Simulation summary

compound, system, theory, remark, impurity segregation energy with respect to a substitutional lattice site in bulk MoSi₂ (negative if bound) [eV]
Ti on the Mo site at the (114)[1-10] symmetric tilt grain boundary in C11b MoSi₂, "solute on the Mo site 2.1 Å away from the interface plane, boundary area of 0.81 nm² per solute atom", r2SCAN, not checked against measurements, -0.47